Calculated properties

According to r²SCAN on HSE06 geometries, an interstitial C atom in β-silicon nitride (charge 0, spin 1, about Cs symmetry, nucleus: N with 1 C at 1.40 Å, part of the defect and with the most spin) has a ¹⁴N quadrupole coupling constant e²qQ/h of -1.62 MHz and an integrated spin magnetization in the atom's Voronoi volume of 1.482 electrons.